DFT results

cubic WN (tungsten mononitride) [Pm-3m], (111) surface plane, terminated by a half layer of N over W / r²SCAN / surface energy σ: 2.76 J/m2
InAs0.622Sb0.378 [F-43m], random alloy / r2SCAN+rVV10 / average volume per atom: 30.5 A^3/atom
tetragonal Mn2La2O3Se2 [I4/mmm], (101) surface plane, terminated by a half layer of MnO over La, from the bulk band edges / HSE06 / electron affinity χ: 1.22 eV
CdZnTe2 [I-42d], interstitial H, in the growth that favours it most / r2SCAN+rVV10 with HSE06 band edges / energy of formation for net charge +1 with the electron chemical potential at the VBM: 1.17 eV / energy of formation for net charge -1 with the electron chemical potential at the VBM: 3.18 eV
perovskite GaYO3 [Pnma], Cr at the Ga position (Cr_Ga) / HSE06 / (3+/2+) charge transition level above the VBM: 0.10 eV / (3+/2+) charge transition level below the CBM: 5.72 eV / (2+/+) charge transition level above the VBM: 0.69 eV / (2+/+) charge transition level below the CBM: 5.13 eV / (+/0) charge transition level above the VBM: 1.63 eV / (+/0) charge transition level below the CBM: 4.18 eV
trigonal DyLi3Sb2 [P-3m1], Zr at the Dy position (Zr_Dy) / r2SCAN with HSE06 band edges (remark: 4f levels left out) / (+/0) charge transition level above the VBM: 0.01 eV / (+/0) charge transition level below the CBM: 0.11 eV
CaAl2Si2-type Cd2BaAs2, As monovacancy (V_As), Δμ at the growth limit of lowest defect ΔHf / r2SCAN+rVV10 with HSE06 band edges (remark: further charges may be stable) / energy of formation for net charge +2 with the electron chemical potential at the VBM: 1.42 eV / energy of formation for net charge +1 with the electron chemical potential at the VBM: 0.93 eV / energy of formation for net charge 0 with the electron chemical potential at the VBM: 1.91 eV
cubic MgO (magnesia) [Fm-3m], Ti-Ga pair (Ti_Mg–Ga_Mg) / PBE0 / (3+/2+) charge transition level above the VBM: 2.99 eV / (2+/+) charge transition level above the VBM: 4.93 eV / (+/-) charge transition level above the VBM: 5.95 eV
beta-strontium orthosilicate, N at the O position (N_O), Wyckoff position 4e at (0.29, 0.0, 0.57) / HSE06 / (0/-) charge transition level above the VBM: 2.97 eV / (0/-) charge transition level below the CBM: 3.37 eV
monoclinic TiScTe4 [P2/m] / r2SCAN+rVV10 / area-normalized exfoliation energy: 23.3 meV/Å² / E_exfol/atom: 102 meV per atom / density of states D(EF) of the free-standing layer: 0.26 per eV per atom / monolayer WF: 5.63 eV / geometric thickness of one layer (without vdW radii): 3.59 Å
PbLa2Br2 [P-3m1] / r2SCAN+rVV10 / average volume per atom: 35.2 A^3/atom
tetragonal ZnCd3Te4 [I-42m], In at the Cd position (In_Cd), Wyckoff position 4d (0, 0.5, 0.25) / DD-RSH-CAM / (+/0) charge transition level above the VBM: 2.11 eV / (+/0) charge transition level below the CBM: 0.01 eV
monoclinic PuCCl [C2/m] / r2SCAN+rVV10 / calculated monolayer band gap: 0.00 eV
tetragonal Ti2Tb2O5S2 [I4/mmm], (001) surface plane, terminated by S over Tb / r²SCAN (remark: 4f levels left out) / direction-averaged surface stress (tensile positive): 1.8 N/m
ScSb3Te6 [R-3m], Zr on Sc's site / HSE06 (remark: further charges may be stable) / zero-phonon line for hole capture in charge state 0: 0.83 eV / relaxation energy E_rel (hole capture, initial charge 0): 0.10 eV / peak photon energy emitted if hole capture by the 0 charge state is radiative: 0.72 eV / emission linewidth at 300 K for hole capture by the 0 charge state: 0.17 eV
monoclinic ZnHgS2 [Cm] / r²SCAN / average volume per atom: 22.5 A^3/atom
Ti2Rh2SbAs [Pm], As vacancy, site 1b at 0.62 0.5 0.37 / r2SCAN with HSE06 band edges (remark: further charges may be stable) / unpaired electron count at charge +1: 0.00 / unpaired electron count at charge 0: 1 / unpaired electron count at charge -1: 2 / unpaired electron count at charge -2: 3
RbAg3S2 [C2/m], Ba on Rb's site / HSE06 / (+/0) charge transition level above the VBM: 1.12 eV / (+/0) charge transition level below the CBM: 0.02 eV
cubic NiSr2TeO6 [Fm-3m], (110) surface plane, terminated by 2 O over Sr2NiTeO2, from the bulk band edges / HSE06 / ionization energy: 7.37 eV
rhombohedral MgSnF6 (magnesium hexafluorostannate) [R-3], (11-20) surface plane, terminated by a half layer of F over a half layer of F and F / r²SCAN / surface energy σ: 0.79 J/m2
tetragonal CrPdTeO6 [P4_2nm], (110) surface plane, terminated by 2 O over O / r²SCAN / work function: 6.48 eV
Sr2La2CoW2O12 [R-3m], (0001) surface, ending in Sr over 3 O / r2SCAN+U / direction-averaged surface stress (tensile positive): -2.6 N/m
orthorhombic CrVB3 [Cmcm], (001) surface plane, terminated by CrVB3 over CrVB3 / r²SCAN / surface energy σ: 3.53 J/m2
Mg4TeSe3 [R3m], Te vacancy / r2SCAN+rVV10 with HSE06 band edges / ZPL of the conduction-band-to-defect transition (initial charge state +1): 1.59 eV / reorganisation energy λ for electron capture by a centre of charge +1: 0.84 eV / mean phonon energy of the q → q − 1 electron-capture transition with q = +1: 23 meV / lower limit on the Huang–Rhys factor for electron capture by a center of charge +1: 36.0 / classical NMP barrier (e⁻ capture, initial charge state +1): 0.17 eV / peak emission energy Eem for electron capture at charge +1 (if radiative): 0.75 eV